At the PBEsol level, In₃Zn₂ (P4/mbm, No. 127) shows a D(E) averaged from about 0.2 eV below to about 0.2 eV above EF of 0.410 states/eV per atom. According to HSE06, the (100) Ga₅Ti₂ surface (P4/mbm, No. 127) (slab thickness = 9.0 Å) (remark: doubtful: it includes the strain energy of another functional's geometry) has a surface energy of 1.6 J/m^2. At the r2SCAN+rVV10 level, Ag₄CdGe₂S₇ (Cc, No. 9) (remark: doubtful: it includes the strain energy of another functional's geometry) shows a heat of formation of -0.4 eV per atom. At the HSE06 level, a neutral Cd monovacancy (VCd) in CdGa₂Se₂Te₂ (C2, No. 5) (supercell of 35 atoms) shows a theoretical largest gap near EF of 1.759 eV.